{"compound": "single oxygen vacancy near the interface between (100)-oriented orthorhombic HfO2 and the amorphous SiO2 beneath it", "system": "4.4 Å into the amorphous SiO2 from interface 1, at a site bonded to 2 Si, Fermi level at the VBM of orthorhombic HfO2, against O2 molecules", "method": "HSE06 hybrid DFT", "remark": "one site in one model; not checked against measurements", "formation energy, charge state +1 [eV]": 1.73, "formation energy, charge state 0 [eV]": 5.91}
{"compound": "interstitial O in amorphous Ga-Zn oxide (Ga:Zn = 1:1)", "system": "at a site where it rests at charge 0 as a peroxide ion, with O bonded to Zn at 1.96 Å, Zn at 2.07 Å, and O bonded to Zn at 2.03 Å, Zn at 2.16 Å, Zn at 2.19 Å, Zn at 2.42 Å, Fermi level at the conduction band minimum, against ½O2", "method": "HISS", "remark": "a learned potential made the glass; not checked against measurements, and a related check on crystals missed; a single hole may be bound too weakly; one site in one model; may include the glass's own relaxation; a lower form of another sort isn't counted", "formation energy of the defect in the -1 charge state [eV]": -0.59}
{"compound": "CH on CH3C/Ir(111) at a precoverage of 5.8 CH3C/nm²", "system": "1.03 nm² cell", "method": "r2SCAN+rVV10//rev-vdW-DF2", "remark": "the same calculation in rev-vdW-DF2 missed its lab check on clean surfaces", "formation energy with CH4(g) and H2(g) as reference states [eV]": 0.81, "change in adsorption energy relative to the clean surface (positive = weaker binding) [eV]": 0.40}
{"compound": "CH3N(CH3)CH2CHNCH/NiAl(100) (Al-terminated)", "method": "rev-vdW-DF2", "remark": "this method missed its lab check", "ΔE_f (vs. CH4(g), NH3(g), H2(g)) [eV]": 3.49}
{"compound": "interstitial O in amorphous Ga-Zn oxide (Ga:Zn = 2:1)", "system": "at a site where it rests at charge 0 as a peroxide ion, with O bonded to Ga at 1.96 Å, Zn at 2.02 Å, and O bonded to Zn at 1.98 Å, Ga at 1.98 Å, Fermi level at the conduction band minimum, against ½O2", "method": "HISS", "remark": "a learned potential made the glass; not checked against measurements, and a related check on crystals missed; one site in one model; includes a lasting rearrangement of the glass", "formation energy of the defect in the -2 charge state [eV]": -2.91}
{"compound": "atomic H adsorbed on Si-terminated MnP-type RhSi(011) (axes b < a < c) precovered with 12.6 Si per nm²", "system": "1.58 nm² cell", "method": "RPBE//rev-vdW-DF2", "remark": "the same calculation in rev-vdW-DF2 missed its lab check on clean surfaces; the search may have missed a lower arrangement of the layer", "ΔE_form, H2(g) reference [eV]": -0.29, "change in adsorption energy relative to the clean surface (positive = weaker binding) [eV]": -0.07}
{"compound": "SiHF/HfSi(210) adsorption system (Si-terminated surface, crystal axes chosen so that b < c < a)", "method": "rev-vdW-DF2", "remark": "this method missed its lab check", "ΔE_f (vs. HF(g), SiH4(g), H2(g)) [eV]": -1.77}
{"compound": "F_O defect in a-In-Ga-O (In/Ga = 3/1)", "system": "at an O site originally bonded to Ga at 1.95 Å, In at 2.14 Å, In at 2.26 Å, In at 2.45 Å, Fermi level at the conduction band minimum, against ½F2 and ½O2", "method": "HISS", "remark": "a learned potential made the glass; not checked against measurements; one site in one model; includes a lasting rearrangement of the glass", "formation energy of the defect in the +1 charge state [eV]": -0.83}
{"compound": "vacancy on the Ga site near the interface of Al2SiO5 and GaN (0001)", "system": "4.1 Å into the GaN from interface 2, the N face, (000-1), of GaN against Al2SiO5, at a site bonded to 4 N, Fermi level at the VBM of GaN, against α-Ga", "method": "HISS", "remark": "one site in one model; the defect moves or rebonds away from this site; not converged with the cell's size; a hybrid's energy for a metal is a doubtful reference; not checked against measurements", "formation energy, charge state +3 [eV]": 4.04, "formation energy, charge state +2 [eV]": 5.28}
{"compound": "substitutional S on the O site near the interface of amorphous HfO2 on monolayer WS2", "system": "1.3 Å into the amorphous HfO2 from interface 1, at a site bonded to 3 Hf, Fermi level at the VBM of monolayer WS2, against orthorhombic S8 and O2 molecules", "method": "HSE06+D3(BJ)", "remark": "one site in one model; includes a wider rearrangement of the stack; not checked against measurements", "formation energy, charge state +2 [eV]": 1.12}
{"compound": "an O vacancy near the interface of monoclinic ZrO2(001) on amorphous SiO2", "system": "5.9 Å into the monoclinic ZrO2 from interface 2, at a site bonded to 3 Zr, Fermi level at the VBM of monoclinic ZrO2, against O2 molecules", "method": "r2SCAN meta-GGA", "remark": "one site in one model; not checked against measurements", "formation energy, charge state +2 [eV]": -0.02, "formation energy, charge state +1 [eV]": 2.99, "formation energy, charge state 0 [eV]": 6.44, "formation energy, charge state -1 [eV]": 10.67, "formation energy, charge state -2 [eV]": 15.04}
{"compound": "CF3C(O)2CC(CF3)O adsorbed on Rh(100)", "method": "optB88-vdW//rev-vdW-DF2", "remark": "the same calculation in rev-vdW-DF2 missed its lab check", "reaction energy of formation from gaseous H2O, CH4, HF and H2 [eV]": 8.91}
{"compound": "interstitial H near the interface of GeO2 on Ge(111)", "system": "1.5 Å into the amorphous GeO2 from interface 1, bonded to 1 O at charge +1, bonded to 1 O at charge -1, Fermi level at the VBM of Ge, against H2 molecules", "method": "r2SCAN meta-GGA", "remark": "one site in one model; the H stays a proton, with its electrons on the stack's own atoms; not checked against measurements", "formation energy, charge state 0 [eV]": 0.36, "formation energy, charge state -1 [eV]": 0.77}
{"compound": "CH3CH2CHC adsorbed on Al/Ru-terminated RuAl(110)", "method": "r2SCAN+rVV10//rev-vdW-DF2", "remark": "the same calculation in rev-vdW-DF2 missed its lab check; the slab's lower magnetic state isn't used", "formation energy with CH4(g) and H2(g) as reference states [eV]": 3.01}
{"compound": "CH3O adsorbed on Ru(0001) precovered with 1.3 hfac per nm²", "system": "1.59 nm² cell, hfac: hexafluoroacetylacetonate", "method": "r2SCAN+rVV10//rev-vdW-DF2", "remark": "the same calculation in rev-vdW-DF2 missed its lab check on clean surfaces", "ΔE_f (vs. CH4(g), H2O(g), H2(g)) [eV]": 0.17}
{"compound": "SiHCH3 adsorbed on Si/Ti-terminated Ti5Si3(0001)", "method": "optB88-vdW//rev-vdW-DF2", "remark": "the same calculation in rev-vdW-DF2 missed its lab check; the program warned about an electronic state", "ΔE_f (vs. CH4(g), SiH4(g), H2(g)) [eV]": -1.05}
{"compound": "CHCHCHCCH adsorbed on the Co/Si-terminated CoSi2(110) surface", "method": "optB88-vdW//rev-vdW-DF2", "remark": "the same calculation in rev-vdW-DF2 missed its lab check", "formation energy with CH4(g) and H2(g) as reference states [eV]": 5.10}
{"compound": "CCCC(C)O adsorbed on Al/Cu-terminated θ-CuAl2(101)", "method": "rev-vdW-DF2", "remark": "this method missed its lab check", "ΔE_f (vs. CH4(g), H2O(g), H2(g)) [eV]": 9.00}
{"compound": "Al(CH3)2 adsorbed on Al-terminated γ-TiAl(110) precovered with 10.2 CH3 per nm²", "system": "1.37 nm² cell", "method": "optB88-vdW//rev-vdW-DF2", "remark": "the same calculation in rev-vdW-DF2 missed its lab check on clean surfaces; the surface itself rearranges; a bond is so stretched that an adsorbate may be little more than its pieces; the layer rearranges into a higher form than its reference, and a lower one may exist; an adsorbed state may be short-lived; the layer has a lower arrangement that the search missed; may include a further rebuilding of the surface", "energy of formation from Al(s), CH4(g) and H2(g) [eV]": 1.90, "change in adsorption energy relative to the clean surface (positive = weaker binding) [eV]": 1.48}
{"compound": "a Si vacancy near the interface of SiO2 on Si0.5Ge0.5(001) strained to Si", "system": "0.9 Å into the Si0.5Ge0.5 from interface 1, at a site bonded to 1 Ge + 2 O + 1 Si, Fermi level at the VBM of Si0.5Ge0.5, against Si", "method": "r2SCAN meta-GGA", "remark": "one site in one model; not checked against measurements", "formation energy, charge state -2 [eV]": 2.69}
{"compound": "Ga vacancy near the interface of coherently strained Al0.25Ga0.75N on GaN(0001)", "system": "4.2 Å into the Al0.25Ga0.75N from interface 1, the Ga face, (0001), of GaN against Al0.25Ga0.75N, at a site bonded to 4 N, Fermi level at the VBM of GaN, against α-Ga", "method": "r2SCAN meta-GGA", "remark": "one site in one model; a broken-symmetry spin state; not checked against measurements", "formation energy, charge state +1 [eV]": 7.42}
{"compound": "atomic Si adsorbed on Si-terminated Mo3Si(110) precovered with 8.9 C per nm²", "system": "1.35 nm² cell", "method": "rev-vdW-DF2", "remark": "this method missed its lab check on clean surfaces; the surface itself rearranges; the layer rearranges into a higher form than its reference, and a lower one may exist; an adsorbed atom has sunk below the surface; an adsorbed state may be short-lived; may include a further rebuilding of the surface", "formation energy with SiH4(g) and H2(g) as reference states [eV]": 0.27, "change in adsorption energy relative to the clean surface (positive = weaker binding) [eV]": 0.84}
{"compound": "interstitial Si near the interface of SiO2 on Si(001) (model 3)", "system": "2.3 Å into the amorphous SiO2 from interface 1, bonded to 2 O + 2 Si at charge +2, bonded to 3 Si at charge -2, Fermi level at the VBM of Si, against Si", "method": "r2SCAN meta-GGA", "remark": "one site in one model; its depth differs with its charge; not checked against measurements", "formation energy, charge state -1 [eV]": 2.70, "formation energy, charge state -2 [eV]": 4.63}
{"compound": "missing oxygen atom in amorphous In-Ga-Sn oxide with In, Ga and Sn in the atomic ratio 1:1:1", "system": "mean over 3 sites with 1 In + 1 Ga + 1 Sn around the O site, Fermi level at the conduction band minimum, against ½O2", "method": "HSE06 hybrid DFT", "remark": "a learned potential made the glass; not checked against measurements", "formation energy of the defect in the +2 charge state [eV]": 2.14}